At the DFT (r2SCAN) level, Ba2HfTcO6 (Fm-3m) shows a separation of the two highest valence bands in the VBM spin channel of 0.35 eV.
According to r2SCAN+rVV10, CsCdPuS3 (Cmcm) has a CBM effective mass of 4.10 m₀.
At the r2SCAN+rVV10 level, C₂₈H₂₂N₄O₂ (P1̄, No. 2) shows a number of electrons in occupied 2p states per N atom of 3.4 and a band center ε_2p − E_VBM of occupied N states of -5.22 eV.
According to r2SCAN+rVV10, C₁₁H₁₂Cl₂N₂OS (P1̄, No. 2) has an electric field gradient Vzz at O of -15.2 ×10²¹ V/m², a ηQ(O) of 0.14, an O quadrupolar coupling magnitude of 9.39 MHz, an O NQR frequency ν_NQR (highest line) of 2.81 MHz, an electric field gradient Vzz at S of 20.1 ×10²¹ V/m² and a ηQ(S) of 0.82.